Calculated properties

tetragonal Zr4NiIr (No. 97) / DFT (r2SCAN) / density of electronic states at ε_F 1.20 per eV per atom
rhombohedral Sr2RhGe (No. 160) / r2SCAN+rVV10 / density of electronic states at ε_F 0.83 per eV per atom
tetragonal Ti4CuAu (No. 123) / DFT (r2SCAN) / density of electronic states at ε_F 0.46 per eV per atom
tetragonal La2Au4Ge3Sb (No. 115) / DFT (r2SCAN) / density of electronic states at ε_F 0.43 per eV per atom
rhombohedral CaSc2Pd4Zn (No. 166) / DFT (r2SCAN) / density of electronic states at ε_F 0.51 per eV per atom
tetragonal CaPd2Ag4 (No. 139) / DFT (r2SCAN) / density of electronic states at ε_F 0.31 per eV per atom
monoclinic FeCoPd4 (No. 12) / DFT (r2SCAN) / density of electronic states at ε_F 0.49 per eV per atom
orthorhombic Sr2Pd5Zn5 (No. 47) / DFT (r2SCAN) / density of electronic states at ε_F 0.31 per eV per atom
tetragonal PrCoSi (No. 129) / DFT (r2SCAN) / density of electronic states at ε_F 0.31 per eV per atom
hexagonal ScNi2Cu3 (No. 191) / DFT (r2SCAN) / density of electronic states at ε_F 0.45 per eV per atom
tetragonal ZrPdGa2 (No. 123) / DFT (r2SCAN) / density of electronic states at ε_F 0.46 per eV per atom
cubic SrAcB12 (No. 225) / DFT (r2SCAN) / density of electronic states at ε_F 0.068 per eV per atom